Calculated properties

compound & symmetry & system & functional & remark & result \\
\hline
diamond cubic Si & Fd-3m & Zn on Si's site next to interstitial C, net spin 0 μB at charge 0 and 1 μB at charge -1, in a metastable form at charge 0 & DD-r2SCAN & the same atoms are lower as another defect & mass-weighted atomic displacement between the relaxed 0 and -1 charge states 0.79 amu^½ Å; maximum displacement of any atom between the q = 0 and q = -1 geometries 0.10 Å \\
monoclinic O$_{2}$Zr & P2$_{1}$/c, monoclinic & N$_{\mathrm{i}}$ center, μ$_{tot}$(q = +4) = 1 μB, μ$_{tot}$(q = +3) = 0 μB, q = +4 in a metastable atomic configuration & DD-r2SCAN & one charge is never the lowest (negative U) & mass-weighted atomic displacement between the relaxed +4 and +3 charge states 2.65 amu^½ Å; maximum displacement of any atom between the q = +4 and q = +3 geometries 0.16 Å \\
α-Al$_{2}$O$_{3}$ & R-3c, rhombohedral & vanadium-on-Al substitution, total magnetization (μB): 1 for q = +1, 2 for q = 0 & HISS & - & mass-weighted atomic displacement between the relaxed +1 and 0 charge states 1.12 amu^½ Å; maximum displacement of any atom between the q = +1 and q = 0 geometries 0.14 Å \\
beta-Si3N4 & P63/m & Tc on Si's site, net spin 0 μB at charge -3 and 1 μB at charge -4, in a metastable form at charge -4 & HSE06 & one charge is never the lowest (negative U); an unsure charge correction & mass-weighted atomic displacement between the relaxed -3 and -4 charge states 2.76 amu^½ Å; maximum displacement of any atom between the q = -3 and q = -4 geometries 0.27 Å \\
4H-CSi & - & Vac$_{\mathrm{Si}}$-H$_{\mathrm{i}}$ pair, at the h site of Si, total magnetic moment 2 μ_B for q = -1 and 1 μ_B for q = -2, metastable configuration for q = -2 & HSE06 & the spin is unsure & mass-weighted atomic displacement between the relaxed -1 and -2 charge states 0.84 amu^½ Å; maximum displacement of any atom between the q = -1 and q = -2 geometries 0.06 Å \\
polar orthorhombic HfO$_{2}$ & Pca2$_{1}$, orthorhombic & Sr$_{\mathrm{Hf}}$ center, μ$_{tot}$(q = +2) = 2 μB, μ$_{tot}$(q = +1) = 1 μB, q = +1 in a metastable atomic configuration & r²SCAN & the same atoms are lower as another defect; one charge would lose its carrier to a band & mass-weighted atomic displacement between the relaxed +2 and +1 charge states 2.94 amu^½ Å; maximum displacement of any atom between the q = +2 and q = +1 geometries 0.24 Å \\
wurtzite GaN & P63mc & Al on Ga's site next to a vacancy of Ga, net spin 2 μB at charge +1 and 3 μB at charge 0, in a metastable form at charge +1 & r²SCAN & may be a broken-symmetry spin state; the spin is unsure & mass-weighted atomic displacement between the relaxed +1 and 0 charge states 1.15 amu^½ Å; maximum displacement of any atom between the q = +1 and q = 0 geometries 0.06 Å \\
InGaZnO4 & P2/m & N on O's site next to a vacancy of Zn, with its cations ordered, on the O site with 2 Ga + 2 Zn neighbours at a mean 1.99 Å, net spin 2 μB at charge +1 and 1 μB at charge 0 & HISS & one charge is never the lowest (negative U) & mass-weighted atomic displacement between the relaxed +1 and 0 charge states 3.03 amu^½ Å; maximum displacement of any atom between the q = +1 and q = 0 geometries 0.18 Å \\
α-quartz O$_{2}$Si & - & F$_{\mathrm{O}}$-S$_{\mathrm{O}}$ pair, μ$_{tot}$(q = 0) = 1 μB, μ$_{tot}$(q = -1) = 0 μB, q = -1 in a metastable atomic configuration & HSE06 & one charge is never the lowest (negative U) & mass-weighted atomic displacement between the relaxed 0 and -1 charge states 7.93 amu^½ Å; maximum displacement of any atom between the q = 0 and q = -1 geometries 0.61 Å \\